Calculated properties

ullmannite-type IrSbS by HSE06 → calculated bandgap 2.22 eV
Cd4SnS3Te2 [R3m], (11-20) surface, 8.3 Å film by r2SCAN → calculated bandgap 1.69 eV
Ni4ZnO5, (001) film, about 7 Å thick ({110} on the underlying cubic axes), with Mn for the outermost Ni by r2SCAN → calculated bandgap 0.20 eV
Sr2BiF2 [I4/mmm], (101) surface, 3.9 Å film by SOGGA → calculated bandgap 0.00 eV